[r2SCAN meta-GGA] Y₃CuGa₃Ge₂ [#189]: 450 nm reflectance = 58 %, 550 nm reflectance = 51 %, 633 nm reflectance = 53 %, 650 nm reflectance = 53 %
[r2SCAN+rVV10] GdAg₃Te₃ [#148]: energy above the convex hull = 1 meV atom⁻¹, cohesive energy (E_coh) = 3.68 eV/atom, ρ_calc = 7.52 g/cm3, formation energy per atom including spin-orbit coupling = -0.632 eV/atom